DFT (r2SCAN) predicts that Ti2Cr2AlC3 (space group P63/mmc) has a single-crystal elastic constant C11 of 398 GPa, a single-crystal elastic constant C12 of 86.6 GPa, a single-crystal elastic constant C13 of 82.2 GPa, a single-crystal elastic constant C33 of 352 GPa and a single-crystal elastic constant C44 of 129 GPa.
hybrid DFT (HSE06) gives orthorhombic Cr<sub>3</sub>La<sub>2</sub>O<sub>12</sub> (space group Fddd, no. 70) a calculated lowest direct bandgap of 3.60 eV and a calculated E<sub>gap</sub> with SO coupling of 3.60 eV.
r²SCAN+rVV10 shifted to the HSE06 gap gives monoclinic AgLaSrSe<sub>3</sub> (space group P2<sub>1</sub>/m, no. 11) a refractive index along the c axis at 589 nm of 2.71, a refractive index n along [010] at λ = 589 nm of 2.83 and a refractive index at 589 nm normal to the bc plane of 2.85.
hybrid DFT (HSE06) gives Rb2CoBr4 (space group Pnma) a calculated energy band gap of 4.19 eV.